Computed values

Q: What does DFT-PBE give for BrCl5K6 in C2/m?
A: The bulk modulus B0 is 19 GPa.

Q: What does WC give for KNa2Cl3 in Immm?
A: The bulk modulus B0 is 22 GPa.

Q: What does PET-OMAD-S+D3(BJ) (machine-learned potential) give for In5P4Sb in R3m?
A: The bulk modulus B0 is 63 GPa.

Task: estimate the PET-OMat-S (machine-learned potential) result for Ge7Si2Sn in R3m.
Answer: bulk modulus B0 58 GPa

Task: estimate the rigid-ion Morse (force field) result for titanium orthosilicate in P2.
Answer: bulk modulus B0 18 GPa

Task: estimate the MACE-MPA-0 (machine-learned potential) result for PbSbAsO6 in P312.
Answer: bulk modulus B0 99 GPa

Q: What does DFT-r2SCAN give for zinc-blende SiGe in F-43m?
A: The bulk modulus B0 is 84 GPa.

Task: estimate the MACE-MPA-0 (machine-learned potential) result for CaNb4O16SrZr2 in C2.
Answer: bulk modulus B0 133 GPa

Task: estimate the DFT-PBEsol result for SeTeZn2 in P2.
Answer: bulk modulus B0 62 GPa

Q: What does DFT-PBE give for Ga3Al2P4As in R3m?
A: The bulk modulus B0 is 76 GPa.

Task: estimate the PET-OMat-S (machine-learned potential) result for Co3GeSi2Ti3 in P-62m.
Answer: bulk modulus B0 171 GPa

Q: What does PET-OMat-S (machine-learned potential) give for Al2InN6Sc3 in Cm?
A: The bulk modulus B0 is 194 GPa.